DFT results

Formula, Symmetry, Case, Functional, Remark, Result
orthorhombic Rb2RuO4 (rubidium ruthenate), Pnma, "(101) surface plane, outermost layer 2 O, subsurface Rb", DFT (r2SCAN), -, local moment on the ruthenium atoms nearest the surface 0.79 Bohr magnetons
cubic Ba2EuReO6(110), Fm-3m, "outermost layer 2 O, subsurface Ba2EuReO2", DFT (r2SCAN), -, local moment on the europium atoms nearest the surface 6.37 Bohr magnetons; local moment on the rhenium atoms nearest the surface 0.32 Bohr magnetons
tetragonal ErFe2Si2(001), I4/mmm, "outermost layer half a layer of Er, subsurface Si", DFT (r2SCAN), 4f moments left out, local moment on the iron atoms nearest the surface 2.51 Bohr magnetons
monoclinic MnTiS4(001), P2/m, "outermost layer 2 S, subsurface MnTi", r²SCAN+rVV10, -, local moment on the manganese atoms nearest the surface 2.92 Bohr magnetons